{"compound": "unsupported (001) nanosheet comprising 6 cationic layers of orthorhombic Pca21-HfO2", "system": "polar axis c, with 2 NH3 taken up on each face per 26 Å² cell, faces named by its polarization as cut", "method": "r2SCAN+rVV10", "remark": "not checked against measurements; the film left that phase as it relaxed, and what it became depends on the search", "average bond length of NH3 coordinated to 1 cation on the negatively polarized surface [Å]": 2.32, "mean atoms-in-molecules (AIM) charge of NH3 linked to 1 cation on the negatively poled face [e]": 0.05, "average bond length of 2-fold coordinated O at the negative polar surface [Å]": 2.03, "average net Bader charge of O with 2 cation neighbors at the P− surface [e]": -1.29, "average bond length of 4-fold coordinated O at the negative polar surface [Å]": 2.19, "average net Bader charge of O with 4 cation neighbors at the P− surface [e]": -1.35}
{"compound": "slab model of the tetragonal Hf0.5Zr0.5O2 (001) surface (P42/nmc, free-standing, 6 cation layers)", "system": "indexed on a 3.6 × 3.6 × 5.2 Å cell, Hf and Zr in alternate planes, with 2 NH3 taken up on each face per 26 Å² cell", "method": "r2SCAN+rVV10", "remark": "not checked against measurements; it may have no barrier to the lower form; only metastable", "average M–NH3 bond length for surface NH3 coordinated to 1 cation [Å]": 2.43, "mean net Bader charge of NH3 attached to 1 cation at the surface [e]": 0.02, "average surface M–O_2c bond length [Å]": 2.06, "average Bader charge of 2-fold coordinated surface O [e]": -1.30, "average surface M–O_4c bond length [Å]": 2.23, "average Bader charge of 4-fold coordinated surface O [e]": -1.33}
{"compound": "a free-standing (-111) film of 5 cation layers cut from monoclinic (P21/c) ZrO2", "system": "with 1 NH3 taken up on each face per 44 Å² cell", "method": "r2SCAN+rVV10", "remark": "not checked against measurements", "average M–NH3 bond length for surface NH3 coordinated to 1 cation [Å]": 2.39, "mean net Bader charge of NH3 attached to 1 cation at the surface [e]": 0.06, "average surface M–O_2c bond length [Å]": 2.02, "average Bader charge of 2-fold coordinated surface O [e]": -1.26, "average surface M–O_3c bond length [Å]": 2.16, "average Bader charge of 3-fold coordinated surface O [e]": -1.34}
{"compound": "free-standing α-Al2O3(11-20) thin film (corundum, R-3c, 6 cation layers)", "system": "indexed on a 4.8 × 4.8 × 13.0 Å cell, with 2 NH3 taken up on each face per 36 Å² cell", "method": "r2SCAN+rVV10", "remark": "not checked against measurements", "average M–NH3 bond length for surface NH3 coordinated to 1 cation [Å]": 2.00, "mean net Bader charge of NH3 attached to 1 cation at the surface [e]": -0.03, "average surface M–O_2c bond length [Å]": 1.80, "average Bader charge of 2-fold coordinated surface O [e]": -1.58, "average surface M–O_3c bond length [Å]": 1.87, "average Bader charge of 3-fold coordinated surface O [e]": -1.65}